Calculated properties

Calculations on the aqueous cleavage of the Ta-O bond of TaO(OH)2-OTaO(OH)2 (a cluster model of Ta2O5) by OH⁻ (4 further explicit waters, etchant at 1 mol/L, hydrolysis) with ωB97M-V/SMD//B3LYP-D4 (remark: this method missed its lab check; includes the metal's uptake of water; the metal may hold too few waters; forms with a further bridge, which can be much lower, were left out) yield a relative electronic energy of the pre-reactive complex (separated reactants set to zero) of -231.2 kJ mol⁻¹, a transition-state electronic energy for Ta–O bond cleavage relative to separated reactants of -181.3 kJ mol⁻¹ and an E$_{elec}$(PC) rel. to isolated reactants of -190.5 kJ mol⁻¹.
With ωB97M-V/SMD//B3LYP-D4, we obtain for the aqueous cleavage of the Si-Si bond of SiHF-Si on an edge of a ten-atom cage cut from silicon and capped with H, as on a (100) face (a cluster model of silicon) by NH2O⁻ (3 further explicit waters, etchant at 1 mol/L, associative path) (remark: this method missed its lab check) a relative electronic energy of the pre-reactive complex (separated reactants set to zero) of -45.0 kJ mol⁻¹, a ΔE$_{el}$ (separated reactants → INT1 adduct) of -115.4 kJ mol⁻¹, a ΔE(TS2) relative to separated reactants, Si-O bond formation with H transfer of -55.7 kJ mol⁻¹, an electronic energy of the second intermediate (adduct) relative to the isolated reactants of -93.1 kJ mol⁻¹, an electronic energy of the third transition state relative to the separated reactants (Si-Si breaks) of -91.0 kJ/mol and a ΔE$_{elec}$ of I3 relative to the reactant asymptote, bond broken and new group on the central atom of -111.9 kJ mol⁻¹.
With ωB97M-V/SMD//B3LYP-D4, we obtain for the aqueous cleavage of the Si-O bond of SiF3-OSiH3 (a cluster model of SiO2) by H3PO4 (2 further explicit waters, etchant at 1 mol/L, associative path) (remark: this method missed its lab check) a relative electronic energy of the pre-reactive complex (separated reactants set to zero) of -27.5 kJ mol⁻¹, an electronic energy of the first transition state (Si-O bond formation) relative to the separated reactants of -32.2 kJ mol⁻¹, a ΔE$_{el}$ (separated reactants → INT1 adduct) of -45.0 kJ mol⁻¹, an electronic energy of the second transition state (formation of the Si–O bond) with respect to the isolated reactants of -17.8 kJ mol⁻¹, an electronic energy of the second intermediate (adduct) relative to the isolated reactants of -49.0 kJ mol⁻¹ and a third-step (H transfer) transition-state electronic energy relative to the reactants at infinite separation of -41.2 kJ mol⁻¹.
Calculations on the breaking of the Ti-O bond in a cluster model of TiO$_2$, Ti(OH)$_3$-OTi(OH)$_3$, on reaction with HBr in the aqueous phase (3 extra explicit H2O, [preassociated etchant] = 1 M, via initial coordination of the entering group to the metal) with ωB97M-V/SMD//B3LYP-D4 (remark: this method missed its lab check; includes the metal's uptake of water; the metal may hold too few waters; forms with a further bridge, which can be much lower, were left out) yield a relative electronic energy of the pre-reactive complex (separated reactants set to zero) of -111.1 kJ mol⁻¹, an electronic energy of the first transition state (Ti-Br bond formation) relative to the separated reactants of -68.6 kJ mol⁻¹, an electronic energy of the intermediate (bond intact, new non-water ligand on the metal) relative to separated reactants of -91.8 kJ mol⁻¹ and an E$_{elec}$(PC) rel. to isolated reactants of -68.6 kJ mol⁻¹.
With ωB97M-V/SMD//B3LYP-D4, we obtain for neutral Si–N hydrolysis of Si(NH$_2$)$_3$-NH$_2$ (Si3N4 cluster model) in water (1 extra explicit H2O, pure water, associative mechanism) (remark: this method missed its lab check) a relative electronic energy of the pre-reactive complex (separated reactants set to zero) of -33.6 kJ mol⁻¹, an electronic energy change from the isolated reactants to the first TS (silicon–oxygen bond formation and 2 hydrogen transfers) of 44.3 kJ mol⁻¹, an E$_{el}$(adduct intermediate) − E$_{el}$(separated reactants) of -57.7 kJ mol⁻¹, an electronic energy change from the isolated reactants to transition state 2 (Si-N bond dissociation) of -44.2 kJ mol⁻¹ and an E$_{elec}$(PC) rel. to isolated reactants of -79.5 kJ mol⁻¹.
With ωB97M-V/SMD//B3LYP-D4, we obtain for the aqueous cleavage of the Si-As bond of SiH2(OH)-AsH2 (a cluster model of arsenic-doped silicon) by OH⁻ with N(CH3)4⁺ (extra explicit H2O: 3, etchant: 1 mol/L, preassociated, mechanism: associative) (remark: this method missed its lab check) a relative electronic energy of the pre-reactive complex (separated reactants set to zero) of -77.8 kJ mol⁻¹, a TS1 electronic energy relative to infinitely separated reactants (Si-O bond forming, H transferring) of -24.0 kJ mol⁻¹, a ΔE$_{el}$ (separated reactants → INT1 adduct) of -74.3 kJ mol⁻¹, an electronic energy change from the isolated reactants to transition state 2 (Si-As bond dissociation) of -75.8 kJ mol⁻¹, an electronic energy ΔE of intermediate 2 (after bond scission, with a new group bound to the centre) referenced to the free reactants of -107.4 kJ mol⁻¹ and a third-step (H transfer) transition-state electronic energy relative to the reactants at infinite separation of -75.4 kJ mol⁻¹.
With ωB97M-V/SMD//B3LYP-D4, we obtain for the aqueous cleavage of the Si-N bond of Si(SiH3)3-NHSiH3 (a cluster model of silicon-rich nitride) by water (helped by H3PO4) (reactants plus 3 explicit H2O, etchant conc. 1 M, direct non-adduct route) (remark: this method missed its lab check) a relative electronic energy of the pre-reactive complex (separated reactants set to zero) of -32.5 kJ mol⁻¹, a relative electronic energy of the saddle point, Si-O formation, Si-N rupture and single H transfer, referenced to the infinitely separated reactants of -22.4 kJ mol⁻¹ and an E$_{elec}$(PC) rel. to isolated reactants of -78.9 kJ mol⁻¹.
With ωB97M-V/SMD//B3LYP-D4, we obtain for the aqueous-phase hydrolysis of the Si-C linkage by H$_3$O⁺ in the Si(CH$_3$)(OH)$_2$-CH$_3$ cluster representing a low-κ organosilicate dielectric (3 more waters included explicitly, 1 mol dm⁻³ etchant, proceeds dissociatively) (remark: this method missed its lab check; probably too high, as the hydronium must stay beside the bond) a relative electronic energy of the pre-reactive complex (separated reactants set to zero) of -37.8 kJ mol⁻¹, an electronic energy of the first transition state relative to the separated reactants (Si-C breaks and H transfer) of 101.8 kJ/mol, an electronic energy of the intermediate relative to the separated reactants (with the bond broken and nothing in its place) of 59.2 kJ/mol and an E$_{elec}$(PC) rel. to isolated reactants of -117.8 kJ mol⁻¹.